crystal & symmetry & experimental value & functional & formation energy [eV/atom] \\
\hline
Na₆CdSn₂ & No. 189 & - & r²SCAN & -0.13 \\
Rb2NiPdCl6 & Fm-3m & - & r2SCAN+rVV10 & -1.49 \\
Mn₂O₃ & No. 60 & Mn2O3 (phase not stated): formation enthalpy = -959 kJ/mol (298 K) & r2SCAN+U+rVV10 & -1.96 \\
Pb₂TiTcO₆ & No. 7 & - & r²SCAN & -2.02 \\
Hg₂PtI₆ & No. 2 & - & r2SCAN+rVV10 & -0.24 \\
Cs₂NaYBi₂ & No. 72 & - & PBE & -0.61 \\
EuInBS₄ & No. 40 & - & r2SCAN+rVV10 & -1.17 \\
CrOBr & No. 59 & - & PBE & -1.40 \\
KCN & No. 166 & KCN (Fm-3m): formation enthalpy = -112.5 kJ/mol (298 K) & HSE06 & -0.24 \\
CuMn₂F₆ & No. 29 & - & r2SCAN+U & -2.57 \\
MnFeF4 & P2/m & - & r2SCAN+U & -2.69 \\
Zr₄SiTe₂ & No. 140 & - & PBE & -0.85 \\
double perovskite Sr₂CrSbO₆ & No. 12 & - & r2SCAN+rVV10 & -2.64 \\
Ag₂AsCl₅ & No. 2 & - & r²SCAN & -0.70 \\
KHSO₄ & No. 14 & KHSO4 (Pbca): formation enthalpy = -1160.6 kJ/mol, or -1.7184 eV/atom (298.15 K) & r2SCAN+rVV10 & -1.70 \\
Ca2ZnSi3 & Fmmm & - & r²SCAN & -0.50 \\
LaEuO₃ & No. 156 & - & r²SCAN & -3.38 \\
CaMgTl2 & Fm-3m & - & r²SCAN & -0.33 \\
Li₂TlAgF₆ & No. 148 & - & r²SCAN & -2.12 \\
β-KFeSiO₄ & - & - & PBE & -2.09 \\
SrCr₂UO₆ & No. 31 & - & r²SCAN & -2.95 \\
GeS₂ & No. 122 & GeS2 (phase not stated): formation enthalpy = -125.4 kJ/mol (298 K) & r2SCANh & -0.41 \\
Pd₄Al₃Si & No. 146 & - & r²SCAN & -0.82 \\
SrBiO₂Cl & No. 63 & - & HSE06 & -2.05 \\
TiCo₄P₂ & No. 136 & - & PBEsol & -0.74 \\
LaNi₃Cu₂Ge₃ & No. 63 & - & r²SCAN & -0.43 \\
CsCuTe₄ & No. 63 & - & PBE & -0.29 \\
K₆Mn₇Sb₃O₁₈ & No. 1 & - & r2SCAN+U & -1.88 \\
KBa2Br5 & I4/mcm & - & r2SCAN+rVV10 & -2.36 \\
ScSeF & I4/m & - & r²SCAN & -2.85 \\
KMnO₂ & No. 11 & - & r2SCANh & -1.98 \\
Sr₃MgPbSn & No. 26 & - & HSE06 & -0.61 \\